DFT results

Within r²SCAN and HSE06, tetragonal Zn$_2$MnWN$_4$ (I$\bar{4}$2m) is found to have an elastic stiffness constant C$_{11}$ of 209 GPa, an elastic stiffness constant C$_{12}$ of 123 GPa, an elastic stiffness constant C$_{13}$ of 128 GPa, an elastic stiffness constant C$_{33}$ of 207 GPa, an elastic stiffness constant C$_{44}$ of 77.5 GPa and an elastic stiffness constant C$_{66}$ of 78.8 GPa.
KSb4F13 (I-4) was studied in r2SCAN, where its elastic stiffness constant C$_{16}$ equals 3.7 GPa.
Within r²SCAN+rVV10 and r²SCAN, tetragonal AgGaGeSe$_4$ (I$\bar{4}$) is found to have an elastic stiffness constant C$_{11}$ of 55.5 GPa, an elastic stiffness constant C$_{12}$ of 24.3 GPa, an elastic stiffness constant C$_{13}$ of 35.4 GPa, an elastic stiffness constant C$_{33}$ of 57.4 GPa, an elastic stiffness constant C$_{44}$ of 28.6 GPa and an elastic stiffness constant C$_{66}$ of 25.7 GPa.
Within r²SCAN+rVV10 and r²SCAN, monoclinic AgCdAlTe$_3$ (Cm) is found to have an elastic stiffness constant C$_{11}$ of 75.4 GPa, an elastic stiffness constant C$_{12}$ of 31.0 GPa, an elastic stiffness constant C$_{13}$ of 36.5 GPa, an elastic stiffness constant C$_{22}$ of 69.1 GPa, an elastic stiffness constant C$_{23}$ of 37.4 GPa and an elastic stiffness constant C$_{33}$ of 67.3 GPa.
Within r²SCAN+U and HSE06, hexagonal KMn(CO$_3$)F (P$\bar{6}$c2) is found to have an elastic stiffness constant C$_{11}$ of 79.0 GPa, an elastic stiffness constant C$_{12}$ of 39.1 GPa, an elastic stiffness constant C$_{13}$ of 32.4 GPa, an elastic stiffness constant C$_{33}$ of 105 GPa and an elastic stiffness constant C$_{44}$ of 16.4 GPa.
Within r²SCAN+U and HSE06, monoclinic NiV$_3$O$_8$ (C2) is found to have an elastic stiffness constant C$_{46}$ of -0.2 GPa.
Within r²SCAN+rVV10 and r²SCAN, monoclinic C$_4$H$_2$N$_5$O$_6$Rb (Pc) is found to have an elastic stiffness constant C$_{46}$ of 1.4 GPa.
Within r²SCAN+rVV10 and r²SCAN, orthorhombic indium(III) telluride (Imm2) is found to have an elastic stiffness constant C$_{11}$ of 55.7 GPa, an elastic stiffness constant C$_{12}$ of 7.1 GPa, an elastic stiffness constant C$_{13}$ of 17.3 GPa, an elastic stiffness constant C$_{22}$ of 50.3 GPa, an elastic stiffness constant C$_{23}$ of 18.5 GPa and an elastic stiffness constant C$_{33}$ of 33.9 GPa.
Within r²SCAN+rVV10 and r²SCAN, hexagonal BaSb (P$\bar{6}$2m) is found to have an elastic stiffness constant C$_{11}$ of 50.3 GPa, an elastic stiffness constant C$_{12}$ of 26.6 GPa, an elastic stiffness constant C$_{13}$ of 21.5 GPa, an elastic stiffness constant C$_{33}$ of 44.1 GPa and an elastic stiffness constant C$_{44}$ of 21.1 GPa.
monoclinic Ca$_2$CrO$_3$(PO$_4$) (Cm) was studied in r²SCAN+U and HSE06, where its elastic stiffness constant C$_{44}$ equals 43.7 GPa, its elastic stiffness constant C$_{55}$ equals 51.2 GPa, its elastic stiffness constant C$_{66}$ equals 28.9 GPa, its elastic stiffness constant C$_{15}$ equals -7.2 GPa, its elastic stiffness constant C$_{25}$ equals 23.9 GPa and its elastic stiffness constant C$_{35}$ equals 3.9 GPa.
Within r2SCAN, SrSi7N10 (Pc) is found to have an elastic stiffness constant C$_{11}$ of 306 GPa, an elastic stiffness constant C$_{12}$ of 130 GPa, an elastic stiffness constant C$_{13}$ of 82.7 GPa, an elastic stiffness constant C$_{22}$ of 298 GPa, an elastic stiffness constant C$_{23}$ of 67.3 GPa and an elastic stiffness constant C$_{33}$ of 335 GPa.
orthorhombic Cd$_2$ZnSe$_3$ (Imm2) was studied in r²SCAN+rVV10 and r²SCAN, where its elastic stiffness constant C$_{44}$ equals 26.5 GPa, its elastic stiffness constant C$_{55}$ equals 26.0 GPa and its elastic stiffness constant C$_{66}$ equals 10.2 GPa.
Within r2SCAN, orthorhombic CdBeO$_2$ (Pna2$_1$) is found to have an elastic stiffness constant C$_{11}$ of 202 GPa, an elastic stiffness constant C$_{12}$ of 129 GPa, an elastic stiffness constant C$_{13}$ of 87.5 GPa, an elastic stiffness constant C$_{22}$ of 243 GPa, an elastic stiffness constant C$_{23}$ of 131 GPa and an elastic stiffness constant C$_{33}$ of 279 GPa.
cubic BiRhTe (P2$_1$3) was studied in r2SCAN, where its elastic stiffness constant C$_{11}$ equals 204 GPa, its elastic stiffness constant C$_{12}$ equals 52.6 GPa and its elastic stiffness constant C$_{44}$ equals 50.4 GPa.
monoclinic SrCuIrO$_6$ (C2) was studied in r²SCAN and HSE06, where its elastic stiffness constant C$_{11}$ equals 164 GPa, its elastic stiffness constant C$_{12}$ equals 76.9 GPa, its elastic stiffness constant C$_{13}$ equals 61.0 GPa, its elastic stiffness constant C$_{22}$ equals 177 GPa, its elastic stiffness constant C$_{23}$ equals 54.7 GPa and its elastic stiffness constant C$_{33}$ equals 99.1 GPa.
Within r2SCAN, monoclinic B$_8$O (Cm) is found to have an elastic stiffness constant C$_{46}$ of -19.6 GPa.
Within r2SCAN, half-Heusler TaFeSb (F$\bar{4}$3m) is found to have an elastic stiffness constant C$_{11}$ of 360 GPa, an elastic stiffness constant C$_{12}$ of 105 GPa and an elastic stiffness constant C$_{44}$ of 83.5 GPa.
BaZn2Ti2O7 (Imm2) was studied in r2SCAN, where its elastic stiffness constant C$_{11}$ equals 208 GPa, its elastic stiffness constant C$_{12}$ equals 161 GPa, its elastic stiffness constant C$_{13}$ equals 80.2 GPa, its elastic stiffness constant C$_{22}$ equals 177 GPa, its elastic stiffness constant C$_{23}$ equals 98.1 GPa and its elastic stiffness constant C$_{33}$ equals 90.9 GPa.
HfTiO4 (P21212) was studied in r2SCAN, where its elastic stiffness constant C$_{44}$ equals 86.4 GPa, its elastic stiffness constant C$_{55}$ equals 93.3 GPa and its elastic stiffness constant C$_{66}$ equals 122 GPa.
Within r²SCAN+U and HSE06, tetragonal Rb$_5$Fe$_3$O$_6$ (I$\bar{4}$2d) is found to have an elastic stiffness constant C$_{11}$ of 61.8 GPa, an elastic stiffness constant C$_{12}$ of 46.9 GPa, an elastic stiffness constant C$_{13}$ of 32.5 GPa, an elastic stiffness constant C$_{33}$ of 48.2 GPa, an elastic stiffness constant C$_{44}$ of 12.1 GPa and an elastic stiffness constant C$_{66}$ of 30.6 GPa.
Within r2SCAN, RhNbO4 (I41md) is found to have an elastic stiffness constant C$_{11}$ of 498 GPa, an elastic stiffness constant C$_{12}$ of 33.2 GPa, an elastic stiffness constant C$_{13}$ of 186 GPa, an elastic stiffness constant C$_{33}$ of 367 GPa, an elastic stiffness constant C$_{44}$ of 90.4 GPa and an elastic stiffness constant C$_{66}$ of 31.9 GPa.
orthorhombic TiO(IO$_3$)$_2$ (Cmc2$_1$) was studied in r²SCAN+rVV10 and r²SCAN, where its elastic stiffness constant C$_{11}$ equals 94.0 GPa, its elastic stiffness constant C$_{12}$ equals 16.6 GPa, its elastic stiffness constant C$_{13}$ equals 14.9 GPa, its elastic stiffness constant C$_{22}$ equals 66.1 GPa, its elastic stiffness constant C$_{23}$ equals 3.6 GPa and its elastic stiffness constant C$_{33}$ equals 155 GPa.
orthorhombic SnB$_4$S$_7$ (Pmn2$_1$) was studied in r2SCAN, where its elastic stiffness constant C$_{44}$ equals 41.9 GPa, its elastic stiffness constant C$_{55}$ equals 51.0 GPa and its elastic stiffness constant C$_{66}$ equals 59.0 GPa.
hexagonal RbSnIO$_6$ (P6$_3$22) was studied in r2SCAN, where its elastic stiffness constant C$_{11}$ equals 156 GPa, its elastic stiffness constant C$_{12}$ equals 84.7 GPa, its elastic stiffness constant C$_{13}$ equals 18.5 GPa, its elastic stiffness constant C$_{33}$ equals 45.6 GPa and its elastic stiffness constant C$_{44}$ equals 13.7 GPa.